| Compound | Space group | Method | Remark | Effective mass of electrons [m_e] |
|---|---|---|---|---|
| ordered K0.5Li1.5TlI1.5Br1.5 | No. 8 | rev-vdW-DF2 | doubtful | 0.53 |
| LaY2ScO6 | R3 | PBE | - | 0.89 |